Computed values

Calculations on an extra Ni atom in amorphous Si2N2O (charge 0, mean over cells) with HSE06 on r2SCAN geometries (remark: not checked against measurements; a learned potential made the glass; an electronic state is unsure) yield a diffusion barrier for 10 Å of travel starting at the global-minimum site of 2.31 eV.
With r2SCAN on r2SCAN+rVV10 geometries, we obtain for the reaction Si-O + H2 → Si-H + H-O of one molecule with one Si-O bond in borosilicate glass with four B to 15 Si (modelled as Si30B8O72) (mean over 3 typical bonds) (remark: the same calculation in r2SCAN+rVV10 missed its lab check on reaction energies; the glass is a bond-switching model) a reaction energy ΔE referenced to the isolated molecule and the bare glass, negative if favorable of 1.48 eV.
With DD-r2SCAN, we obtain for the O self-interstitial in ordered Hf$_{0.5}$Zr$_{0.5}$O$_{2}$ (Pc, #7) (net spin 0 μB at charge 0 and 1 μB at charge -1) (remark: one charge is never the lowest (negative U)) a configuration coordinate displacement ΔQ for the 0/-1 transition of 3.61 amu^½ Å and a largest shift in atomic position between the relaxed 0 and -1 charge states of 0.41 Å.
Calculations on the band of the antisymmetric N-C stretch of CH3 bonded to N (mixed with the rock of CH3 bonded to N; the higher in wavenumber of 2 such; one mode per cell) at the reacting site after the step O-SiMe3* + ZrCp(NMe2)3 → O-Zr(C5H5)(NMe2)2* + SiMe3(NMe2) (earlier: SiMe3(NMe2) binds at O-H and loses NMe2 as HNMe2) on α-cristobalite SiO$_{2}$(101) surface with 4.9 single silanol groups per nm² (1.6 nm² cell) with rev-vdW-DF2 (remark: not checked against measurements; the product may have lower forms) yield an out-of-plane IR intensity per cell of 10 km/mol.